Calculated properties

## reaction W((CH3)3CN)(N(CH3)2)2* → W((CH3)3CN)(N(CH3)2)* + N(CH3)2* on W(110)
rev-vdW-DF2 results
W-N distance in the transition state (breaking bond): 2.78 Å
magnitude of the transition state's imaginary frequency (rigid slab): 234 cm-1
net Bader charge on the adsorbate in the transition state: -0.93 e
zero-point correction to the forward barrier: -0.05 eV

## reaction W(N(CH3)2)2* → W(N(CH3)2)* + N(CH3)2* on Si-terminated tetragonal WSi2(112)
rev-vdW-DF2 results
W-N distance in the transition state (breaking bond): 2.92 Å
magnitude of the transition state's imaginary frequency (rigid slab): 22 cm-1
net Bader charge on the adsorbate in the transition state: -0.46 e
zero-point correction to the forward barrier: -0.05 eV